According to r2SCAN, NdThGeTaO8 (I-4, No. 82) has a density of 7.98 g/cm³ and an energy above competing phases of 11 meV/atom. According to r2SCANh, MgAl2SnN4 (I-4, No. 82) has a volume of 11.9 Å³/atom. According to r2SCAN+rVV10, mercuric telluride (P21/m, No. 11) (spin-restricted) has a density of 7.97 g/cm³, a cohesive energy of 1.72 eV/atom and a states at Fermi level of 0.004 per eV per atom. In the lab, HgTe (F-43m) shows a density of 8.17 g/cm³ and a cohesive energy of 1.6 eV per atom (298 K). According to r2SCAN+U, MgMnMo3O8 (P63mc, No. 186) has a shear modulus of 71 GPa and a Young's modulus of 187 GPa. At the r2SCAN+rVV10 level, Ge3As2Te6 (R-3m, No. 166) shows a bulk modulus of 41 GPa. According to B3LYP, Au17InAl18S36 (Amm2, No. 38) has a calculated band gap of 1.72 eV. According to r2SCAN, the (131) facet of Ir3Si (Cmcm, No. 63) has an adsorption energy of whole H2O in r2SCAN of -0.63 eV. At the r2SCAN+rVV10 level, Ag2MoO4 (Fd-3m) shows a density of 6.32 g/cm³, an energy above competing phases of -17 meV/atom and a cohesive energy of 4.72 eV/atom. When it is measured, the density is 6.18 g/cm³.